First-principles data

orthorhombic AuAg₆ (Fmmm)
functional: WC
density of states N(E) averaged over approximately EF ± 0.4 eV: 0.263 states/eV per atom

monoclinic InCdCsP₂ (C2/m)
functional: MACE-MPA-0+D3(BJ) (machine-learned potential)
remark: without LO-TO splitting
maximum zone-center phonon frequency (no LO-TO splitting): 325 cm^-1

hexagonal Ir₃Ru (P6₃/mmc), (0001) surface plane, film thickness 10.9 Å
functional: hybrid DFT (HSE06)
density of states N(E) averaged over approximately EF ± 0.2 eV: 0.809 states/eV per atom

Sr3Pd2As3 (Cmcm)
functional: DFT (r2SCAN)
a: 4.354 Å
length of lattice vector b: 11.31 Å
lattice parameter c: 16.02 Å
density: 5.895 g/cm^3
average distance from each atom to its closest neighbor: 2.768 Å
shortest interatomic distance d_min: 2.503 Å

orthorhombic CoCr₂C (Pnma), (010) surface plane, film thickness 9.7 Å
functional: DFT (PBEsol)
vacuum work function: 3.66 eV

monoclinic ZnLiNaSe₂ (C2/m), (001) surface plane, film thickness 7.9 Å
functional: DFT (PBEsol)
E_vac − E_VBM: 4.48 eV

orthorhombic HgCd₄S₄Te (Imm2), (100) surface plane, film thickness 8.5 Å
functional: DFT-LDA
EA: 4.52 eV

cubic Pd₃V (Pm3̄m), Cd incorporated on the vanadium sublattice (Cd_V), on 1 of 8 sublattice sites
functional: hybrid DFT (HSE06)
density of states N(E) averaged over approximately EF ± 0.4 eV: 0.622 states/eV per atom
spin polarization around the Fermi energy: 41.34 %
largest local magnetic moment (spin contribution): 2.300 μ_B

orthorhombic In₃AsS₂ (Immm), (010) surface plane, film thickness 11.1 Å
functional: hybrid DFT (HSE06)
remark: doubtful: it includes the strain energy of another functional's geometry
γ_surf: 0.21 J/m²

tetragonal AlNiRuNb (I4̄m2), (100) surface plane, film thickness 6.0 Å
functional: DFT (r2SCAN)
calculated E_gap: 0.00 eV

orthorhombic PtY₃ (Pnma), (001) surface plane, film thickness 9.7 Å
functional: DFT (PBEsol)
vacuum work function: 3.42 eV

rhombohedral Y₈CSe₃S₄ (R3̄m), neutral Y self-interstitial (Yᵢ), supercell size: 32 atoms
functional: hybrid DFT (HSE06)
density of states N(E) averaged over approximately EF ± 0.4 eV: 0.324 states/eV per atom